Calculated properties

Crystal	Space group	Case	Functional	Remark	Result
β-Si3N4(0001) with NH2 and NH coverages of 6.0 and 6.0 nm⁻²	-	band of the antisymmetric deformation of CH3 bonded to N (4 modes per cell) at the reacting site after the step N-H* + SiMe2(NMe2)2 → N-SiMe2(NMe2)* + HNMe2, 1.5 nm² cell	PBEsol	not checked against measurements; the product may have lower forms	infrared intensity (per cell, field normal to the surface) 27 km/mol
Ir(211)-mediated conversion of Ir(cyclo[C(CHCH3)CHCHCHCH])(1,3-CHD)* to Ir(1,3-CHD)* and cyclo[C(CHCH3)CHCHCHCH]*	-	chd: 1,3-cyclohexadiene	optB88-vdW//rev-vdW-DF2	this method puts whole depositions too far uphill	reaction energy (each species adsorbed separately) -0.63 eV
AlSb (aluminium antimonide)	-	point defect C_Al	r2SCAN+rVV10 with HSE06 band edges	this method missed its lab check on levels	zero phonon line (electron capture at charge +1) 1.07 eV
Mo(H2O)(NH2)* → Mo(NH2)* + H2O* on the Mo/N-terminated β-Mo2N(001) surface	-	-	r2SCAN+rVV10//rev-vdW-DF2	this method puts whole depositions too far uphill	reaction energy (each species adsorbed separately) 0.14 eV
Cl in the core of the Σ5 (001) CSL twist boundary in bcc Mo	-	interstitial, 1.01 solute atoms per nm²	r²SCAN	-	shortest Cl-Mo distance 2.36 Å; Bader charge of the Cl solute -0.98 e; expansion normal to the boundary, relative to the clean one 0.13 Å
In-Ga-O in the amorphous phase (In:Ga at. ratio 3:1)	-	O atom (neighbours Ga at 1.88 Å (which has 4 O), In at 2.06 Å (6 O), In at 2.10 Å (5 O)), defect-free, quenched sample 4	r2SCAN ΔSCF	not checked against measurements; a learned potential made the glass	core-level O 1s binding-energy shift (relative to its element's mean in the defect-free film) 0.43 eV
amorphous indium gallium zinc oxide with an atomic ratio of In:Ga:Zn = 4:2:3	-	In atom (neighbours O at 2.10, 2.21, 2.25 and 2.32 Å; H at 1.75 Å; nearest metal Ga at 3.06 Å; 1.75 Å from the defect) at interstitial H (charge -1; as H on metal; nearest metals In at 1.7 Å, In at 2.1 Å, Zn at 2.9 Å, Ga at 3.0 Å and In at 3.1 Å)	LAK on r2SCAN geometries	such values missed their lab check, which had only other elements; a learned potential made the glass; usually not the lowest form at this charge	quadrupole coupling C_Q of ¹¹⁵In -430 MHz; field-gradient asymmetry η 0.34
splitting of CH2NH* into co-products CH2* and NH* on the (10-11) face of ruthenium	-	-	r2SCAN+rVV10//rev-vdW-DF2	the same calculation in rev-vdW-DF2 missed its lab check	activation barrier from the adsorbed reactant 1.26 eV; energy of the transition state relative to the gas-phase reactant -1.43 eV
a 3-atom Ru cluster on Si(100)-(2×1), with one NH2 and one H on each dimer, and every NH2 on the same side of the row	-	lowest form found, including any reaction with the surface	rev-vdW-DF2	the same calculation in r2SCAN+rVV10 missed its lab check; may include a change of the surface itself; an atom lies within the surface; it reacts with the surface, and a lower structure may well be missing	binding energy per atom against isolated adatoms (positive if bound) 0.53 eV; energy per atom relative to the bulk metal 1.20 eV; binding energy per atom against free atoms (positive if bound) 5.96 eV
the gas-phase ion-pair formation e⁻ + SiH2(OH)2 → SiH(OH)2⁺ + H⁻ + e⁻	-	-	r2SCAN-D4//ωB97X-D3(BJ)	not checked against measurements	thermochemical threshold energy at 0 K 10.11 eV
the gas-phase dissociative electron attachment e⁻ + BBr3(NCMe) → BBr3⁻ + MeCN	-	NCMe: acetonitrile	ωB97M-V//ωB97X-D3(BJ)	not checked against measurements	thermochemical threshold energy at 0 K -0.33 eV
clean germanium (001) surface with a 2×1 reconstruction	-	reaction SiH4(g) → SiH3* + H* (dissociative adsorption; SiH3 goes to the Sn atom and H to the Ge atom) at the two atoms of one dimer (bare Ge and bare Sn), 2.56 nm² cell	RPBE//r2SCAN+rVV10	r2SCAN+rVV10 missed its lab check on barriers; the saddle covers only part of the step	activation barrier (from the adsorbed state) 0.57 eV; transition-state energy (relative to the separated reactants) 0.66 eV
monoclinic HfO2	P21/c	interstitial O next to interstitial O, charge +1, spin 1/2, about C1 symmetry	PBEsol on HSE06 geometries	-	net spin on all the Hf atoms -0.01 electrons; net spin on all the O atoms 1.01 electrons
InGaZnO4 (indium gallium zinc oxide)	P2/m	Si_Ga-V_In complex, Ga and Zn ordered in rows, charge -1, spin 1/2, on the In site with 6 O at a mean 2.19 Å, about C1 symmetry, nucleus: O with 1 Zn at 2.02 Å and 2 In at 2.24 Å, with the most spin	PBEsol on HSE06 geometries	-	isotropic ¹⁷O hyperfine coupling a -19.7 MHz; axial ¹⁷O hyperfine coupling b (A∥ = a + 2b) -79.5 MHz; quadrupole coupling eQVzz/h of ¹⁷O -6.96 MHz; net spin on the atom (in its Voronoi cell) 0.561 electrons
interstitial hydrogen in amorphous indium gallium zinc oxide (In:Ga:Zn = 2:3:1)	-	mean over O sites bonded to 3 In + 1 Zn	r²SCAN	a learned potential made the glass; not checked against measurements	energy relative to the average O site (charge +1) 0.13 eV
HF on the (101) face of low-cristobalite SiO2 bearing 4.9 single silanol groups per nm²	-	coverage 0.61 per nm², intact	CCSD(T)-corrected RPA+rSE//r2SCAN+rVV10	not checked against measurements	adsorption energy (negative if bound) -0.62 eV
amorphous TiO2 surface bearing 4.1 OH groups per nm²	-	reaction O-H* + MoCl5 → O-MoCl4* + HCl at a full inhibitor layer of 3-hexyne (bound by hexyne + H* → C6H11*; 2.7 per nm²), 1.46 nm² cell	r2SCAN+rVV10	not checked against measurements; from a constrained structure, not a true saddle; one patch of a glass that a learned potential made	transition-state energy (relative to the separated reactants) -0.41 eV; activation barrier (from the adsorbed state) 0.58 eV; shift of the transition-state energy by the inhibitor (inhibited less uninhibited surface, each at its best site) 0.58 eV
Mg in place of Ga at the 180° domain wall on (21-30) in wurtzite GaN	-	an IDB* with a kink every 2½ cells, whose step moves those kinks, charge -1, one defect per 87 Å² of wall	HSE06 on r2SCAN+rVV10 geometries	not checked against measurements	barrier for the same area of wall without the defect 1.137 eV
CCC adsorbed on Si-terminated Mo5Si3(110)	-	-	rev-vdW-DF2	-	net Bader charge on the adsorbate -2.12 e; work function change on adsorption (one adsorbate per 1.01 nm²) 0.03 eV; highest harmonic wavenumber of the adsorbate 1712 cm-1
Zr4Al3	P6/mmm	V_ZrV_Al	r2SCAN + transition-state theory with r2SCAN vibrations	this method missed its lab check on diffusion in compounds; uses lower magnetic states in which it wasn't relaxed	log10 of the defect's own diffusion coefficient in cm²/s at 300 °C (in the basal plane) -16.2
CuAl2 (copper dialuminide)	I4/mcm	point defect P_i, most stable site, P next to 4 Al	r²SCAN	rough, from a coarse k-mesh	relaxation volume 23.8 Å³
the gas-phase ion-pair formation e⁻ + Ga(iPr) → Ga⁺ + iPr⁻ + e⁻	-	-	B2GP-PLYP-D3(BJ)//ωB97X-D3(BJ)	not checked against measurements	thermochemical threshold energy at 0 K 8.55 eV
CO* adlayer on TiSi(210) (Si termination, b < c < a)	-	0.97 nm² cell	optB88-vdW//rev-vdW-DF2	not checked against measurements; at best metastable in rev-vdW-DF2; a forced packing, past saturation	mean adsorption energy per adsorbate (negative if bound) (16.4 per nm²) -0.47 eV
an O vacancy holding one H in amorphous In-Ga-Zn oxide (In:Ga:Zn = 1:4:1)	-	-	DD-PBE0	a learned potential made the glass; not checked against measurements; some of its traps are shallow in r2SCAN, and may ionise in a larger cell	standard deviation over sites of the transition level (+1/-1) 0.25 eV; standard deviation over sites of the transition level (+1/-1, after any downhill hop at each charge) 0.25 eV